First-principles data

Formula & Space group & Functional & Result \\
\hline
monoclinic lithium yttrium polyphosphate & C2/c, #15 & r²SCAN & mean Li Bader volume 3.1 Å3; mean Y Bader volume 12.3 Å3; mean P Bader volume 2.8 Å3; mean O Bader volume 16.0 Å3 \\
tetragonal Pt$_{3}$MnSc$_{2}$Si$_{4}$ & P-4m2, #115 & r²SCAN & mean Sc Bader volume 11.3 Å3; mean Mn Bader volume 11.7 Å3; mean Pt Bader volume 25.1 Å3; mean Si Bader volume 12.7 Å3 \\
hexagonal InCr$_{4}$GeC$_{2}$ & P-6m2, #187 & r²SCAN & mean Cr Bader volume 9.9 Å3; mean In Bader volume 22.0 Å3; mean Ge Bader volume 19.2 Å3; mean C Bader volume 10.7 Å3 \\
Eu3Bi2S4F4 & I4/mmm & r2SCAN+rVV10 & mean Eu Bader volume 17.5 Å3; mean Bi Bader volume 23.5 Å3; mean S Bader volume 27.1 Å3; mean F Bader volume 13.5 Å3 \\
KNaMnSe3 & P-1 & r2SCAN+rVV10 & mean K Bader volume 22.1 Å3; mean Na Bader volume 9.6 Å3; mean Mn Bader volume 12.1 Å3; mean Se Bader volume 36.7 Å3 \\
orthorhombic Sn$_{6}$Pd$_{6}$Ca & Immm, #71 & r²SCAN & mean Ca Bader volume 13.9 Å3; mean Pd Bader volume 18.5 Å3; mean Sn Bader volume 21.2 Å3 \\
monoclinic InAgBaTe$_{3}$ & P2$_{1}$/m, #11 & r2SCAN+rVV10 & mean Ag Bader volume 20.6 Å3; mean Ba Bader volume 28.6 Å3; mean In Bader volume 19.8 Å3; mean Te Bader volume 41.7 Å3 \\
MgMnInO4 & P4122 & r2SCAN+U & mean Mg Bader volume 5.5 Å3; mean Mn Bader volume 7.9 Å3; mean In Bader volume 11.4 Å3; mean O Bader volume 14.5 Å3 \\
orthorhombic Al$_{2}$Rh$_{5}$Si & Pbam, #55 & r²SCAN & mean Rh Bader volume 17.4 Å3; mean Al Bader volume 5.0 Å3; mean Si Bader volume 9.2 Å3 \\
tetragonal AlGaCu$_{4}$TiSc & P4/mmm, #123 & r²SCAN & mean Sc Bader volume 10.3 Å3; mean Ti Bader volume 10.1 Å3; mean Cu Bader volume 16.3 Å3; mean Ga Bader volume 16.4 Å3; mean Al Bader volume 8.9 Å3 \\
tetragonal Rh$_{4}$Co$_{3}$ & I4/mmm, #139 & r²SCAN & mean Co Bader volume 10.4 Å3; mean Rh Bader volume 14.7 Å3 \\
tetragonal Pd$_{5}$MgY$_{4}$ & P4/mmm, #123 & r²SCAN & mean Y Bader volume 15.3 Å3; mean Mg Bader volume 6.3 Å3; mean Pd Bader volume 27.2 Å3 \\
FrP15 & P-1 & r2SCAN+rVV10 & mean Fr Bader volume 43.9 Å3; mean P Bader volume 23.3 Å3 \\
tetragonal Ni$_{4}$Co$_{5}$ & I4/mmm, #139 & r²SCAN & mean Co Bader volume 10.5 Å3; mean Ni Bader volume 10.8 Å3 \\
hexagonal ordered Mn$_{2}$In$_{0.5}$Ga$_{0.5}$C & P-6m2, #187 & r²SCAN & mean Mn Bader volume 10.1 Å3; mean In Bader volume 19.8 Å3; mean Ga Bader volume 16.9 Å3; mean C Bader volume 9.8 Å3 \\
tetragonal ZnMg$_{2}$Ca$_{3}$ & P4/mmm, #123 & r²SCAN & mean Ca Bader volume 17.4 Å3; mean Mg Bader volume 41.7 Å3; mean Zn Bader volume 37.7 Å3 \\
monoclinic Ga$_{2}$NiY$_{8}$ & C2/m, #12 & r²SCAN & mean Y Bader volume 22.7 Å3; mean Ni Bader volume 35.9 Å3; mean Ga Bader volume 37.4 Å3 \\
tetragonal Pt$_{2}$HfSc$_{2}$ & P4/mbm, #127 & r²SCAN & mean Sc Bader volume 10.9 Å3; mean Hf Bader volume 19.8 Å3; mean Pt Bader volume 28.1 Å3 \\
triclinic WSb$_{2}$O$_{6}$ & P-1, #2 & r²SCAN & mean W Bader volume 8.9 Å3; mean Sb Bader volume 19.1 Å3; mean O Bader volume 13.6 Å3 \\
monoclinic FeK$_{2}$P$_{2}$S$_{6}$ & P2$_{1}$/c, #14 & r²SCAN & mean K Bader volume 22.6 Å3; mean Fe Bader volume 11.5 Å3; mean P Bader volume 10.8 Å3; mean S Bader volume 32.0 Å3 \\
monoclinic sodium orthoniobate & C2/m, #12 & r²SCAN & mean Na Bader volume 8.0 Å3; mean Nb Bader volume 9.3 Å3; mean O Bader volume 15.9 Å3 \\
Y3Ni2Sn7 & Cmmm & r²SCAN & mean Y Bader volume 17.7 Å3; mean Ni Bader volume 16.2 Å3; mean Sn Bader volume 27.5 Å3 \\
Zr4IrZn & I422 & r²SCAN & mean Zr Bader volume 18.7 Å3; mean Ir Bader volume 26.0 Å3; mean Zn Bader volume 18.3 Å3 \\
Ni5SiB & P4/mmm & r²SCAN & mean Ni Bader volume 10.3 Å3; mean Si Bader volume 10.5 Å3; mean B Bader volume 7.5 Å3 \\